Task: estimate the PET-OMAD-S (machine-learned potential) result for bcc Ba.
Answer: longitudinal speed of sound in a polycrystal 1.867 km/s, transverse speed of sound in a polycrystal 1.151 km/s and elastic Debye temperature 97.65 K
In experiments on it, the longitudinal speed of sound is 2080 m/s (bcc, 293 K), the transverse speed of sound is 1160 m/s (W type (bcc)) and the Debye temperature is 110.15 K.

Task: estimate the DFT-HSE06 result for Cd1 Ge1 Li2 S2 Se2 [C2].
Answer: theoretical band gap 2.87 eV

Task: estimate the AFQMC result for rocksalt BN.
Answer: cohesive energy 4.835 eV/atom
Measurements on BN (phase not stated) find a cohesive energy of 306.13 kcal/mol (single crystal, 0 K).

Q: What does AM05 give for Hf4PdZn [Cmmm]?
A: The density of states within about 0.2 eV of the Fermi level is 0.475 states/eV per atom.

Q: What does DFT-HSE06 give for Ge3 Si2 [R-3m] (+3% biaxial strain in the (0001) plane)?
A: The theoretical smallest direct gap is 0.645 eV, the energy relative to the unstrained cell is 23.28 meV/atom and the mean in-plane stress, positive in tension is 5.422 GPa.

Task: estimate the DFT-HSE06 result for In1 Sb1 Se2 [R-3m].
Answer: theoretical band gap 0.00 eV

Q: What does AM05 give for N1 S1 Sc2 [R3m]?
A: The theoretical band gap is 0.00 eV.

Task: estimate the WC result for Cd1 Hg1 Se3 Te1 Zn2 [Cm].
Answer: volume 27.5 Å³/atom

Q: What does DFT-r2SCAN give for PbBi2TiO6 [R3]?
A: The lattice constant a is 5.919 Å, the lattice constant c is 14.93 Å, the density is 8.455 g/cm³ and the mean distance to the nearest neighbour is 2.097 Å.

Task: estimate the DFT-r2SCAN result for Al1 B3 P2 Sb2 [Cmm2] (at 6 GPa).
Answer: longest distance from P to its first shell of neighbours 2.253 Å and change in volume -5.110 %

Q: What does GFN1-xTB (tight binding) give for C1 Si5 [I-4m2] (+1.5% biaxial strain in the (001) plane)?
A: The volume is 18.1 Å³/atom.

Task: estimate the r²SCAN+rVV10 result for F8 In2 Ta1 [C2/m].
Answer: density 5.447 g/cm³, mean distance to the nearest neighbour 1.955 Å, lattice constant a 13.89 Å, lattice constant b 5.018 Å and mean distance from the In site to its 4 nearest neighbours 2.396 Å

Task: estimate the rSCAN result for Sn1 Te1 Ti1 [P4/nmm].
Answer: density of states within about 0.2 eV of the Fermi level 0.377 states/eV per atom

Task: estimate the rVV10 result for Re2 S1 Se1 Te2 [P3m1].
Answer: density of states within about 0.2 eV of the Fermi level 0.932 states/eV per atom, shear modulus (Hill average) 11.17 GPa, Young's modulus (Hill average) 30.67 GPa, elastic constant C11 60.11 GPa, elastic constant C12 47.51 GPa and elastic constant C13 25.02 GPa

Task: estimate the SOGGA11-X result for Ba1 Pd1 Te1 [I41md].
Answer: theoretical smallest direct gap 2.539 eV

Task: estimate the DFT-r2SCAN result for Co1 Ti5 [P4/mmm].
Answer: formation energy -0.10 eV/atom